Calculated properties

SnTc2F8 (C2/m) by r2SCAN+rVV10 → maximum local spin magnetic moment μ_spin within a sphere 0.93 μ_B
Co2Ba2CsF11 (I-4m2) by r2SCAN+U → maximum local spin magnetic moment μ_spin within a sphere 3.13 μ_B, avg. spin splitting (VBM − 1 eV to VBM) 0.010 eV, average spin splitting in the lowest 1 eV of unoccupied states 0.007 eV, E(best non-AM order) − E(best AM order) 0.5 meV per magnetic atom